DFT results

Calculations on NiCu<sub>2</sub>(0001) surface (P-3m1) (18.4 Å thick film) with r²SCAN yield an E<sub>surf</sub> of 1.66 J m-2.
Calculations on the (001) surface of Sc3Zr2Co2 (C2/m) (7.4 Å film) with BEEF-vdW (remark: doubtful: it includes the strain energy of another functional's geometry) yield an E<sub>surf</sub> of 1.50 J m-2.
Calculations on Ni<sub>2</sub>CuAl<sub>4</sub>(11-20) surface (R3m) (4.1 Å thick film) with r²SCAN yield an E<sub>surf</sub> of 1.53 J m-2.
Calculations on Ga<sub>3</sub>Al<sub>2</sub>P<sub>5</sub>(100) surface (C2) (17.2 Å thick film) with r²SCAN yield an E<sub>surf</sub> of 1.49 J m-2.
Calculations on TaAu<sub>5</sub>(110) surface (C2/m) (5.6 Å thick film) with HSE06 (remark: doubtful: it includes the strain energy of another functional's geometry) yield an E<sub>surf</sub> of 1.20 J m-2.
Calculations on the (010) surface of MgHg4SeTe4 (Imm2) (9.1 Å film) with r²SCAN yield an E<sub>surf</sub> of 0.20 J m-2.
Calculations on V<sub>5</sub>Mo<sub>2</sub>(100) surface (C2/m) (4.5 Å thick film) with LDA (remark: doubtful: it includes the strain energy of another functional's geometry) yield an E<sub>surf</sub> of 3.29 J m-2.
Calculations on Na<sub>2</sub>ThAg<sub>2</sub>Se<sub>4</sub>(001) surface (C2/m) (6.9 Å thick film) with SevenNet-0 (machine-learned potential) yield an E<sub>surf</sub> of 0.15 J m-2.
With r²SCAN, we obtain for CsVSSe<sub>2</sub>(100) surface (P-1) (10.9 Å thick film) an E<sub>surf</sub> of 0.23 J m-2.
With LDA, we obtain for zeta-V<sub>4</sub>C<sub>3</sub>(11-20) surface (4.3 Å thick film) (remark: doubtful: it includes the strain energy of another functional's geometry) an E<sub>surf</sub> of 3.83 J m-2.
Calculations on Hf<sub>2</sub>Zr<sub>3</sub>Rh<sub>3</sub>(100) surface (Immm) (6.8 Å thick film) with HSEsol (remark: doubtful: it includes the strain energy of another functional's geometry) yield an E<sub>surf</sub> of 2.28 J m-2.
Calculations on Pd<sub>3</sub>Se(100) surface (Cmcm) (11.5 Å thick film) with HSE06 (remark: doubtful: it includes the strain energy of another functional's geometry) yield an E<sub>surf</sub> of 1.22 J m-2.
With PET-OMat-S (machine-learned potential), we obtain for the (11-20) surface of LaAg2Zn (R-3m) (6.9 Å film) an E<sub>surf</sub> of 0.78 J m-2.
With r2SCAN+rVV10, we obtain for FeCo<sub>4</sub>(101) surface (I4/m) (7.6 Å thick film) (remark: doubtful: it includes the strain energy of another functional's geometry) an E<sub>surf</sub> of 3.20 J m-2.
Calculations on the (11-20) surface of TiCoAl2 (R-3m) (6.9 Å film) with PBEsol yield an E<sub>surf</sub> of 1.74 J m-2.
Calculations on Y<sub>6</sub>MnAs<sub>2</sub>(10-10) surface (P-62m) (20.2 Å thick film) with PBEsol yield an E<sub>surf</sub> of 0.92 J m-2.